We ran r2SCAN meta-GGA on a neutral C-site vacancy in Hf6C (space group P-31m, #162) and found that its neutral vacancy formation energy E_f for the highest-electronegativity element is 1.96 eV and its vacancy-induced Δμ_tot is 0.00 μB.